Simulation summary

O on N's site in a stack of monoclinic HfO2(010) between TiN(001) electrodes with 7.5 more O per nm², outermost electrode layer at interface 1, site coordinated by 5 Ti, 9.4×10¹³ cm⁻² by LAK (remark: one site in one model; not checked against measurements) => formation energy at the Fermi energy of the electrode, using O₂ and N₂ molecules as chemical potential references -2.95 eV
N on O's site in a stack of monoclinic HfO₂(001) between Ti₃AlC(001) electrodes, at interface 1, 1.7 Å away from the last atomic plane of the electrode, bonded to 2×Hf and 1×Ti, 7.5×10¹³ cm⁻² by LAK (remark: one site in one model; the defect moves or rebonds away from this site; not checked against measurements) => formation energy at the Fermi energy of the electrode, using N₂ and O₂ molecules as chemical potential references 2.45 eV